Formula & Symmetry & Theory & Remark & net spin moment [μB/atom] \\
\hline
In₂WN₄ & Imma & r2SCAN & - & 0.00 \\
Na₂HgSn & P4/nmm & r2SCAN & - & 0.00 \\
BiCrBPTe₆ & R3 & r2SCAN+rVV10 & - & 0.30 \\
Tm₅ZrMnCo₉Si₂ & P3m1 & r2SCAN & 4f moments left out & 0.44 \\
Eu₃Cu₂Se₄ & C2/c & r2SCAN & - & 2.33 \\
Y₃GeTaCl₅ & P2₁/m & r2SCAN+rVV10 & the magnetic order is undecided & 0.01 \\
Nb₅Co₄Ge & P2/c & r2SCAN & the magnetic order is undecided & 0.03 \\
Co₃ZrO₅ & Pc & r2SCAN+U & - & 0.00 \\
In4WO5 & I4 & r2SCAN & - & 0.00 \\
Li₇Mn₉Rh₇O₃₂ & R3m & r2SCAN+U & the magnetic order is undecided & 0.49 \\
CaSn3 & Pm-3m & PBEsol & - & 0.00 \\
CsGeI3 & P212121 & r2SCAN & - & 0.00 \\
Sb4Po4SeS & P2/m & r2SCAN+D4 & - & 0.00 \\
RaRhCuH₆ & Pmmn & r2SCAN & - & 0.00 \\
TaPd₂Se₄ & Pnma & r2SCAN+rVV10 & - & 0.00 \\
Mn₂Fe₄O₉ & C2/c & r2SCAN+U & - & 0.00 \\